First-principles data

| crystal | space group | system | functional | remark | result |
|---|---|---|---|---|---|
| Fe₃Sn | - | (0001) slab, thickness: approx. 8 Å | DFT (r2SCAN) | - | density of states within about 0.2 eV of the Fermi level 0.808 states/eV per atom; spin polarisation near the Fermi level -58.49 %; largest spin moment on one atom 2.812 μB |
| PtPdSi₂ | Pmn2₁ | - | WC | - | density of states within about 0.2 eV of the Fermi level 0.230 states/eV per atom |
| (001)-oriented RhSi surface | P2₁/c | film thickness 7.7 Å | DFT-PBEsol | - | density of states within about 0.2 eV of the Fermi level 0.397 states/eV per atom |
| (110)-oriented GaSb surface | P4/mmm | film thickness 8.7 Å | DFT-PBE | - | density of states within about 0.2 eV of the Fermi level 0.422 states/eV per atom |
| Se | Pbam | - | DFT (LDA) | - | density of states within about 0.2 eV of the Fermi level 0.499 states/eV per atom |
| 2H-Ag | - | - | DFT (LDA) | - | density of states within about 0.2 eV of the Fermi level 0.279 states/eV per atom; mean Fermi velocity 13.40 10⁵ m/s |
| (101̄0)-oriented δ′-NbN surface | - | film thickness 10.3 Å | optB88-vdW | - | density of states within about 0.2 eV of the Fermi level 0.493 states/eV per atom |
| ReTe2 | Pa-3 | (110) surface, 6.9 Å film | DFT-PBEsol | - | density of states within about 0.2 eV of the Fermi level 1.061 states/eV per atom |
| (112̄0)-oriented Ni₂Cu surface | P3̄m1 | film thickness 3.8 Å | DFT-PBE | doubtful | density of states within about 0.2 eV of the Fermi level 1.396 states/eV per atom |
| CuAl₃ | Pm3̄m | - | WC | - | density of states within about 0.2 eV of the Fermi level 0.349 states/eV per atom; mean Fermi velocity 12.79 10⁵ m/s |
| 1T-TaS₂ | - | - | DFT (LDA) | - | density of states within about 0.2 eV of the Fermi level 0.471 states/eV per atom; mean Fermi velocity 5.547 10⁵ m/s |
| (110)-oriented CdCu₂ surface | I4/mmm | film thickness 10.9 Å | DFT-PBE | - | density of states within about 0.2 eV of the Fermi level 0.396 states/eV per atom |
| Ta4NbC5 | C2/m | (100) surface, 13.7 Å film | vdW-DF-C09 | - | density of states within about 0.2 eV of the Fermi level 0.274 states/eV per atom |
| CaNi2As2 | I4/mmm | - | DFT (LDA) | - | density of states within about 0.2 eV of the Fermi level 0.475 states/eV per atom |
| (100)-oriented Ta₅VC₆ surface | C2/m | film thickness 19.8 Å | DFT-PBE | - | density of states within about 0.2 eV of the Fermi level 0.308 states/eV per atom |
| Nb₄CNS₂ | P3̄m1 | - | DFT-PBE | - | density of states within about 0.2 eV of the Fermi level 0.548 states/eV per atom; shear modulus (Hill average) 69.72 GPa; Young's modulus (Hill average) 186.6 GPa; elastic constant C11 254.9 GPa; elastic constant C12 153.9 GPa; elastic constant C13 150.3 GPa |
| khatyrkite (Al₂Cu) | - | (100)-oriented surface, film thickness 12.0 Å | DFT (LDA) | - | density of states within about 0.2 eV of the Fermi level 0.378 states/eV per atom |
| (112̄0)-oriented W₂Ag surface | P3̄m1 | film thickness 11.6 Å | DFT (r2SCAN) | - | density of states within about 0.2 eV of the Fermi level 0.804 states/eV per atom |
| Sr₂N | R3̄m | - | r2SCAN+D3(BJ) | - | density of states within about 0.2 eV of the Fermi level 0.293 states/eV per atom; mean Fermi velocity 5.061 10⁵ m/s |
| (010)-oriented IrPtGeSi surface | P2₁/m | film thickness 5.4 Å | revPBE | - | density of states within about 0.2 eV of the Fermi level 0.475 states/eV per atom |
| (010)-oriented Cu₂PdSn surface | P2₁/m | film thickness 8.8 Å | DFT (r2SCAN) | - | density of states within about 0.2 eV of the Fermi level 0.337 states/eV per atom |
| La2CdSi | Amm2 | (010) surface, 9.1 Å film | DFT (LDA) | - | density of states within about 0.2 eV of the Fermi level 1.143 states/eV per atom |
| TiRu2Cu | P4/mmm | (110) surface, 4.3 Å film | DFT-PBEsol | - | density of states within about 0.2 eV of the Fermi level 0.942 states/eV per atom |
| (010)-oriented VWCo₂Si₂ surface | Pmc2₁ | film thickness 6.8 Å | DFT-PBEsol | - | density of states within about 0.2 eV of the Fermi level 1.139 states/eV per atom |